Simulation summary

Within r2SCAN+rVV10, CuHgSeI [Pbam] is found to have a formation energy of -0.2 eV per atom.
Within DFT-r2SCAN, MgZr2O5 [Cmcm] is found to have a density of 4.42 g/cm³, an energy above competing phases of 56 meV/atom and a cohesive energy of 6.90 eV/atom.
MgAuIn [F-43m] was studied in DFT-r2SCAN, where its theoretical band gap equals 0.0 eV.
SrLaGa3 [Cmcm] (no spin) was studied in r2SCAN+rVV10, where its volume equals 26 Å³ per atom.